* SrSn₂O₃ (P2₁/c): DFT-r2SCAN crystallographic density Dx 4.93 g/cm^3, energy above the convex hull of competing phases 83 meV atom⁻¹, cohesive energy 4.76 eV per atom
* MgAl₂SnAs₄ (I4̄2m): HSEsol magnetic moment per atom 0.00 μB per atom
* InSiS₃ (P3̄1m): r²SCAN+rVV10 lattice thermal conductivity along the a axis at 300 K from the Boltzmann transport equation with r2SCAN 6.88 W/m·K, κph(300 K) parallel to b from the Peierls–Boltzmann equation at the r²SCAN level 6.88 W/m·K, lattice thermal conductivity along [001] at 300 K obtained by solving the BTE with r2SCAN force constants 2.13 W/m·K, Λ at κ_cum/κL = 0.5 (r2SCAN phonon BTE, 300 K) 93.2 nm, average LTC at 300 K excluding isotope scattering, from r2SCAN Boltzmann transport calculations 5.33 W/m·K, four-phonon scattering fraction for heat-carrying modes at 300 K from the Boltzmann transport equation with r2SCAN 6.0 %
* AgCu₂PS₄ (Pmn2₁): r²SCAN+rVV10 bulk elastic modulus 82 GPa
* CdZn4O5 (Cmc21): DFT-r2SCAN algebraically smallest principal piezoelectric strain constant under a polar-axis field -8.2 pC/N, largest squared coupling factor of the thickness-shear mode 19.0 %, largest transverse piezoelectric stress coefficient e31,f of a film clamped in plane 1.55 C m⁻², max. harvester FoM e31,f²/ε 22.8 GPa
* lithium iron arsenide (P4/nmm): r²SCAN+DMFT at 600 K with no U on the anions and a fixed double counting daylight transmittance of a 10 nm film of the metal from dynamical mean-field theory 45 %, Eg from paramagnetic DMFT optics 0.0 eV, DMFT optical conductivity integrated up to 0.5 eV, normalized to the band-structure value 85 %, DMFT absorption coefficient at 5000 nm 15.0 per μm, R(5000 nm) from DMFT 67 %, α_sol (flat surface, DMFT) 54.4 %
* Zn₄OS₃ (P4̄3m): full matrix elements in PBEsol, on HSE06's bands electron mobility calculated with full electron–phonon matrix elements 390 cm2/V·s, μh from full matrix elements 32 cm2/V·s
* YV₃O₉ (P2₁/m): DFT-HSE06 magnetic moment per atom 0.00 μB per atom